Calculated properties

According to r²SCAN, V$_{2}$AlC deposited on F-terminated diamond(100) has an interfacial energy γ of -2.09 J m-2.
According to r²SCAN, SrIrV2O8 (P-3m1) has an absolute value of the nuclear quadrupole coupling constant of iridium of 284 MHz and an Ir NQR frequency ν$_{NQR}$ (highest line) of 160 MHz.
According to r2SCAN + SOC, Ag3(PF6)F2 (C222) (remark: The holes are so heavy that they may hop rather than move in bands, which the calculation assumes) has a thermoelectric power of the undoped crystal at 900 K of -952 μV/K.
At the r²SCAN level, monoclinic Ir$_{2}$Al$_{9}$ (P2$_{1}$/c, no. 14) shows a V$_{zz}$(Ir) of 5.61 ×10²¹ V/m², an EFG asymmetry (Ir) of 0.71, an absolute value of the nuclear quadrupole coupling constant of iridium of 111 MHz and an Ir NQR frequency ν$_{NQR}$ (highest line) of 59.8 MHz.
At the HSE06 + SOC level, rhombohedral ZnAlSbTe (R3m, no. 160) shows an intrinsic Seebeck coefficient along the a axis at 900 K of -290 μV/K.
At the r2SCAN+U level, tetragonal Cs$_{2}$EuCl$_{4}$ (I4/mmm, no. 139) shows a Weiss constant θ of -2.4 K.
At the r²SCAN level, tetragonal ZrNbMn$_{2}$ (P4/mmm, no. 123) shows a Curie temperature (Tc) of 1380 K, a T$_{MFA}$ of 1730 K, a Weiss constant θ of 1730 K and a spin-wave bandwidth of 732 meV.
According to r2SCAN with HSE06 band edges, an Al substitutional in open-framework silicon (Si24) (site 8f at 0 0.43 0.16, in the growth that favours it most) has a formation energy with the Fermi level at midgap of 0.72 eV.
At the r²SCAN level, the 193Ir Mössbauer effect in orthorhombic Ca$_{2}$RhIrN$_{2}$ (Pmmm, no. 47) shows an Ir quadrupole splitting of -9.08 mm/s, a V$_{zz}$(Ir) of -58.8 ×10²¹ V/m² and an EFG asymmetry (Ir) of 0.06.
According to r²SCAN, tetragonal LaScHfIr$_{2}$ (I$\bar{4}$m2, no. 119) has a V$_{zz}$(Ir) of -28.1 ×10²¹ V/m², an EFG asymmetry (Ir) of 0.09, an absolute value of the nuclear quadrupole coupling constant of iridium of 555 MHz and an Ir NQR frequency ν$_{NQR}$ (highest line) of 278 MHz.
At the r2SCAN with hybrid band edges level, GaN with an amorphous Ti$_{0.9}$B$_{0.1}$O$_{1.95}$ overlayer (remark: a learned potential made the glass; this method failed a lab check: barrier for electrons) shows a ΔE$_{c}$ (Ti$_{0.9}$B$_{0.1}$O$_{1.95}$ relative to GaN) of 0.773 eV.
According to r2SCAN + SOC, tetragonal RuPd$_{4}$ (I4/m, no. 87) has a magnetic anisotropy energy density of 0.63 MJ/m³ and a magnetocrystalline anisotropy (MCA) of 0.29 meV per magnetic atom.
According to r2SCAN with HSE06 band edges, Mg-site Fe in orthorhombic Mg$_{2}$GaSbN$_{4}$ (Pmn2$_{1}$, no. 31) (in equilibrium with the phases into which the crystal would decompose) has a formation energy at the VBM for charge state +3 of -0.69 eV, a formation energy at the VBM for charge state +2 of -1.03 eV and a formation energy at the VBM for charge state +1 of -0.88 eV.
At the r2SCAN with HSE06 band edges level, Hf on Ca's site in Sr3CaHf4O12 (Pm) shows a trap depth E$_{c}$ − E$_{t}$ (0/-) of 0.40 eV and a trap depth E$_{c}$ − E$_{t}$ (-/2-) of 0.18 eV.
According to r²SCAN, LaIrAl4 (Pmma) has a V$_{zz}$(Ir) of -11.5 ×10²¹ V/m² and an EFG asymmetry (Ir) of 0.07.
According to r²SCAN, orthorhombic Mg$_{3}$Rh$_{2}$Au (Cmmm, no. 65) has a width of the energy range where the principal components of Re ε differ in sign of 0.00 eV.
According to r²SCAN, Ge with an amorphous Al$_{0.9}$Mg$_{0.1}$O$_{1.45}$ overlayer (remark: a learned potential made the glass; this method failed its lab check) has a volumetric mass density of the gate dielectric of 3.007 g/cc and a high-frequency dielectric constant of the insulator of 2.719.
According to HSE06, Cl on O's site next to Hf on Al's site in alpha-Al2O3 (R-3c) (remark: the host may rearrange around Cl_O–Hf_Al(-2); the host may rearrange around Cl_O(-1)) has an E$_{b}$ (Cl$_{O}^{-}$ + Hf$_{Al}^{-}$ → (Cl$_{O}$-Hf$_{Al}$)$^{2-}$, positive means attraction) of 1.74 eV.
At the r²SCAN level, rhombohedral SrLa$_{2}$Y (R$\bar{3}$m, no. 166) shows an average volume per atom of 41 Å³ per atom.
At the r2SCAN + SOC level, SrCa3Si2 (Pmc21) (remark: The undoped crystal's own electrons and holes change the coefficient by 10 μV/K or more up to 10¹⁸ per cm³ at 600 K and up to 10¹⁹ at 900 K, and the second set's often at heavier doping and lower temperature too. Those values, of which some even have their sign reversed, hang on the gap, and on giving electrons and holes the same relaxation time. r2SCAN usually makes a gap too narrow. HSE06 gives these bands a gap of 0.81 eV) shows an intrinsic Seebeck coefficient along the c axis at 300 K of 593 μV/K.
At the r2SCAN with HSE06 band edges level, Nb on Hf's site in Y4Hf3O12 (P-1) (site 2i at 0.49 0.99 0.75, in the growth that favours it most) shows a formation energy at the VBM for charge state +1 of -3.60 eV, a formation energy at the VBM for charge state 0 of 0.60 eV, a formation energy at the VBM for charge state -1 of 5.60 eV, a formation energy at the VBM for charge state -2 of 10.94 eV and a formation energy at the VBM for charge state -3 of 16.30 eV.
At the HSE06 level, trigonal K$_{3}$Ag$_{2}$NiF$_{9}$ (P$\bar{3}$m1, no. 164) shows a calculated band-gap energy of 0.3 eV.
According to r2SCAN+rVV10, rhombohedral RbLiHg$_{2}$Cl$_{6}$ (R$\bar{3}$, no. 148) has a V$_{zz}$(Hg) of 3.87 ×10²¹ V/m², an EFG asymmetry (Hg) of 0.00, an absolute value of the nuclear quadrupole coupling constant of mercury of 36.2 MHz and a Hg NQR frequency ν$_{NQR}$ (highest line) of 18.1 MHz.
At the r2SCAN with HSE06 band edges level, Ti-site Nb in orthorhombic TiGeO$_{4}$ (Cmmm, no. 65) (in the growth that favours it most) (remark: further charges may be stable) shows a formation energy with the Fermi level at midgap of -1.01 eV.